Formula & Symmetry & System & Method & Remark & Result \\
\hline
SnF4(001) & - & reaction Sn(SCH3)2* + F* + CH3SH(g) → Sn(SCH3)3* + HF(g) at a top Sn atom (originally bonded to 6 F), 1.65 nm² cell & RPBE//r²SCAN+rVV10 & not checked against measurements; a state may be metastable & energy change on ligand uptake 0.12 eV \\
elementary step CH2CCHCCH* → CH2CCHCC* + H* at the Al/Ni-terminated (110) surface of NiAl & - & - & RPBE//rev-vdW-DF2 & not checked against measurements & energy of reaction with all species adsorbed separately 0.28 eV \\
homogeneous gas-phase silylation step ScCl3 + SiHCl3 → Sc(SiCl3)Cl2 + HCl & - & - & collision-limit rate theory on r²SCAN-D4//ωB97X-D3(BJ) & not checked against measurements; no saddle was found, and the real rate may be far lower; a second search found a slower path, over a saddle & upper bound on log10(k∞/cm³ molecule⁻¹ s⁻¹) at 100 °C -30.7; upper bound on log10(k∞/cm³ molecule⁻¹ s⁻¹) at 200 °C -26.3; upper bound on log10(k∞/cm³ molecule⁻¹ s⁻¹) at 300 °C -23.5; upper bound on log10(k∞/cm³ molecule⁻¹ s⁻¹) at 400 °C -21.4 \\
In-Ga-Zn oxide (amorphous, 3:1:2 metal atomic ratio) & - & O atom (bonded to 2 In and 2 Zn at 1.98 to 2.17 Å), defect-free quenched configuration #2 & r²SCAN with semicore states & such values missed their lab check; a learned potential made the glass; the sign means little, as η is near 1 & electric quadrupole coupling constant C_Q of the O-17 nucleus 3.12 MHz \\
the gas-phase silylation SiH2Cl2 + SiH4 → SiH3SiHCl2 + H2 & - & - & ωB97M-V//ωB97X-D3(BJ) & - & Eckart transmission coefficient for the highest-energy transition state at 100 °C 4.9; Eckart transmission coefficient for the highest-energy transition state at 200 °C 2.4; Eckart transmission coefficient for the highest-energy transition state at 300 °C 1.7; Eckart transmission coefficient for the highest-energy transition state at 400 °C 1.5 \\
a-HfO2 with an OH site density of 6.7 sites/nm² & - & reaction O-H* + HfI4 → O-HfI3* + HI at a full inhibitor layer of aniline (bound by aniline + OH* → C6H6N* + H2O; 4.2 per nm²), slab cell with a surface area of 1.19 nm² & HSE06-D3(BJ)//r²SCAN+rVV10 & not checked against measurements; one patch of a glass that a learned potential made; other bonds change too & energy of the adsorbed products relative to the separated reactants 0.45 eV; reaction energy including product desorption, relative to the separated reactants -0.45 eV \\
bare GaAs (110) substrate & - & C atom (in C6H18HfN3; bonded to 3 H and N; one of 6 alike) of the adsorbed product of the step Hf(NMe2)4 → Hf(NMe2)3* + NMe2*, coverage = 0.74/nm2 & HSE06 ΔSCF on r²SCAN+rVV10 geometries & its lab check passed, but had no case like this; the product may have lower forms & C 1s binding energy (referenced to the vacuum level of the adsorbate-free surface, calibrated to one measured line) 290.64 eV \\
amorphous InGaZnO4 of low density (5.24 g/cm³) & - & O atom (bonded to 4 In; 3.52 Å from the defect) at interstitial H (charge +1; as a hydroxyl; nearest metals Zn at 2.4 Å, Zn at 2.4 Å, In at 2.7 Å, In at 2.7 Å and In at 2.7 Å) & r2SCAN & not checked against measurements; a learned potential made the glass; without the cell's charged background, about 0.2 eV higher per unit of positive charge; with the core hole its sign may differ & O 1s binding energy shift without final-state effects, relative to the O average in the defect-free film 0.20 eV; defect-induced initial-state shift in the O 1s binding energy of the same atom 0.17 eV \\
amorphous SiO2 with 4.1 OH per nm² & - & reaction O-SiH2(NEt2)* → O-SiH3* + EtN=CHMe (β-hydride elimination; following O-H* + SiH2(NEt2)2 → O-SiH2(NEt2)* + HNEt2; the grafted Si is bonded to one O of the surface), 1.45 nm² cell & r²SCAN+rVV10 & one patch of a glass that a learned potential made & R(Si-H) in the transition-state geometry, new bond 1.61 Å; TS bond length of the C–H bond that is cleaved 1.45 Å; TS bond length of the Si–N bond that is cleaved 2.14 Å; minimum possible magnitude of the imaginary frequency at the saddle point 473 cm⁻¹ \\
gaseous SiH2Ph & - & name: dihydrido(phenyl)silicon & B2GP-PLYP-D3(BJ)//ωB97X-D3(BJ) & not checked against measurements & ionization energy without geometry relaxation 7.37 eV; adiabatic ionization energy 6.65 eV; electron affinity at the fixed neutral geometry 0.97 eV; adiabatic electron affinity 1.41 eV; VDE (anion) 1.86 eV \\
cleavage of the Si–O bond in Si(OH)2F-OH by aqueous HF & - & associative attack at 1 molar etchant, with 3 more water molecules included explicitly & B3LYP-D4/C-PCM & this method missed its lab check & free-energy increase ΔG at 25 °C between the two states identified by ωB97M-V as setting the barrier 39.5 kJ mol⁻¹ \\
wurtzite-type AlN with lutetium substituted on 8.33% of the cation sites & - & (0001) film, +3% biaxial strain, Al44Lu4N48 SQS cell, homogeneous polarization switching via the h-BN-like structure & LDA & not checked against measurements & switching barrier Eb 160.9 meV per formula unit; energy difference between the reversed and initial states at fixed dopant positions 0.2 meV per formula unit; Ps = ΔP/2 along the c axis 112.4 μC/cm2 \\
amorphous In-Ga-Zn oxide (In:Ga:Zn = 4:2:3) & - & In atom (neighbours O at 2.12, 2.22, 2.23, 2.24 and 2.60 Å; H at 1.87 Å; nearest metal Zn at 3.36 Å; 1.87 Å from the defect) at interstitial H (charge -1; as H on metal; nearest metals In at 1.9 Å, In at 1.9 Å, Zn at 3.5 Å, Zn at 3.5 Å and In at 3.6 Å) & LAK ΔSCF on r²SCAN geometries & not checked against measurements; a learned potential made the glass; usually not the lowest form at this charge; includes a lasting rearrangement of the glass; without the cell's charged background, about 0.2 eV higher per unit of positive charge & In 3d core-level binding energy shift relative to the In average in the defect-free film 0.24 eV \\
amorphous Al2O3 with 7.2 OH per nm² & - & band of the Al-O stretch of OH bonded to Al (mixed with the motion of the slab's own bonds; one mode per cell) at the reacting site before the step O-H* + SiMe3(NMe2) → O-SiMe3* + HNMe2, 1.1 nm² cell & rev-vdW-DF2 & such values missed their lab check in r2SCAN+rVV10; one small patch, and a learned potential made the glass & vibrational frequency in the harmonic approximation 795 cm⁻¹ \\
dissociation of Mo(NH2)(HF)F2* into Mo(NH2)F2* and HF* on Mo/N-terminated β-Mo2N(001) & - & - & rev-vdW-DF2 & - & stretched Mo-F bond length in the TS geometry (bond breaking) 3.30 Å; absolute value of the transition-state imaginary frequency, frozen slab 44 cm⁻¹; net adsorbate charge at the transition state from Bader analysis -0.99 e; zero-point energy contribution to the forward activation barrier -0.01 eV \\
HCl on Si-precovered (8.8 nm⁻²), Si-terminated C54-TiSi2(111) & - & lateral cell area: 1.36 nm² & rev-vdW-DF2 & - & d(Cl–H) in the adsorbate 1.32 Å \\
OH adsorbed on Si-terminated CoSi2(111) & - & - & rev-vdW-DF2 & this method missed its lab check & formation energy with H2O(g) and H2(g) as reference states -0.70 eV \\
Si0.5Ge0.5(100)-(2×1), with one H on each dimer atom, after replacing 6.5 H per nm² by Cl & - & 1.23 nm² cell & r²SCAN+rVV10 & one random arrangement of the alloy; this method missed its lab check on level shifts & valence band edge of the top half of the slab, referenced to the vacuum level -6.29 eV; LUMO level of the upper half of the slab relative to vacuum -5.00 eV \\
anatase TiO2 & I41/amd & interstitial Ta & HSE06 & this charge state isn't settled & shortest Ta–O bond length, q = +5 1.85 Å; shortest Ta–O bond length, q = +4 1.88 Å; shortest Ta–O bond length, q = +3 2.00 Å \\
SiC & P63mc & stacking fault (5,2) on (0001), 4H polytype, Zhdanov numbers counted towards the Si face, repeated every 48 Å & HSE06 on r²SCAN geometries & - & computed decrease in band gap 0.590 eV; VBM shift relative to the perfect crystal 0.024 eV; E_CBM − E_CBM(perfect crystal) -0.566 eV; computed band gap of the unfaulted crystal 3.139 eV \\
the reaction Al(CH3CH(CH2)CH3)3Cl* → Al(CH3CH(CH2)CH3)2Cl* + CH3CH(CH2)CH3* on Al-terminated θ-CuAl2(001) & - & - & harmonic transition-state theory on r²SCAN+rVV10//rev-vdW-DF2 & the same calculation in rev-vdW-DF2 missed its lab check on barriers; only an estimate, as no saddle converged & log10 of the forward rate constant in s⁻¹ at 200 °C 8.2; log10 of the forward rate constant in s⁻¹ at 300 °C 9.2; log10 of the forward rate constant in s⁻¹ at 400 °C 9.9; log10 of the reverse rate constant in s⁻¹ at 300 °C, per site at unit coverages 4.6 \\
isolated system of one neutral technetium atom and one neutral iridium atom & - & most stable electronic state found, E = 0 for the dissociated atoms & scalar-relativistic PBE0 & not checked against measurements & energy relative to the separated atoms at R = 0.35 Å 10990.1 eV; energy relative to the separated atoms at R = 0.4 Å 7536.1 eV; energy relative to the separated atoms at R = 0.45 Å 5237.7 eV; energy relative to the separated atoms at R = 0.5 Å 3705.7 eV; energy relative to the separated atoms at R = 0.6 Å 1999.9 eV; energy relative to the separated atoms at R = 0.7 Å 1149.7 eV \\
rhombohedral AlF3 & - & point defect C_F & r2SCAN & - & shortest C–Al bond length, q = -2 1.91 Å; distance of the C atom from the lattice site, charge -2 0.67 Å; shortest C–Al bond length, q = -3 1.97 Å; distance of the C atom from the lattice site, charge -3 1.03 Å \\
Ru & P63/mmc, No. 194 & titanium on a ruthenium site at an I1-type (0001) stacking fault & r2SCAN & not checked against measurements & E_seg at the site nearest the fault plane, negative for binding -0.166 eV \\